Calculated properties

r2SCAN with HSE06 band edges predicts that the point defect Oᵢ in cubic Y₂O₃ (space group Ia3̄) has a N_unpaired (q = +1) of 1, a N_unpaired (q = 0) of 0.00 and a N_unpaired (q = -2) of 0.00.

r2SCAN+U predicts that a randomly substituted solid solution of Ni₀.₉₃₈Zn₀.₀₆₂O (space group Fm3̄m) has a ΔEf of -1.3 eV atom⁻¹.

RPA+ on r2SCAN's orbitals gives N interstitial migration in MgO (-1 charge state) (remark: this method missed its lab check) an E_mig for diffusion in three dimensions of 1.27 eV.

r2SCAN with HSE06 band edges gives the point defect V_Ba in BaCu₆Ge₂S₈ (space group Pbcm) (in the growth that favours it most) (remark: further charges may be stable) a defect formation energy ΔHD,q (q = -2, EF = EV) of 2.83 eV.

DFT-r2SCAN gives the (010) surface of Y4CS2 (space group Cmmm) (ending in Y2C over Y and, on the other side, ending in Y over 2 S) an average surface energy of the two slab faces of 0.87 J m-2 and an average isotropic surface stress (positive = tensile) of 1.2 N/m.

DFT-r2SCAN gives the (0001) surface of BiAlIrO₆ (space group P3̄1c) (terminated by half a plane of Bi over 3 O) an atom-projected moment m of the Ir atoms closest to the surface of 0.90 Bohr magnetons.

DFT-r2SCAN gives YP3O9 (space group P21/m) a hull distance of 0.0 meV atom⁻¹, a cohesion energy of 5.80 eV atom⁻¹ and a crystallographic density Dx of 2.88 g/cm^3.

r2SCAN+rVV10 with HSE06 band edges predicts that the point defect V_Au in Ca₂AuSb (space group Fm3̄m) (in the growth that favours it most) has a defect formation energy ΔHD,q (q = +1, EF = EV) of 0.44 eV and a defect formation energy ΔHD,q (q = 0, EF = EV) of 0.80 eV.

DFT-r2SCAN predicts that the (110) surface of Ca₃SnS₄ (space group P4/mmm) (terminated by Ca₃SnS₄ over Ca₃SnS₄) has a surface relaxation Δz of the outer Ca atoms (relative to the slab center, outward positive) of -0.10 Å, a surface relaxation Δz of the outer Sn atoms (relative to the slab center, outward positive) of 0.08 Å and a surface relaxation Δz of the outer S atoms (relative to the slab center, outward positive) of 0.00 Å.

Measurements on CuSbSe2 (Pnma) find an ionisation energy of 4.88 eV (hydrazine solution-processed film). r2SCAN+rVV10 gives the (001) surface of příbramite (CuSbSe₂) (space group Pnma) (terminated by Sb over Se, from the bulk band edges) an ionization potential of 4.6 eV.

r2SCAN+U gives the (001) surface of Y₂CoF₈ (space group C2/m) (terminated by half a plane of Co over F) an energy of the lowest unoccupied surface state below the CBM of 1.06 eV and a direction-averaged surface stress (tensile positive) of 0.4 N/m.

DFT-r2SCAN gives the (1-11) surface of Ag2Mo2O7 (space group P-1) (ending in O over Ag) a direction-averaged surface stress (tensile positive) of 0.2 N/m.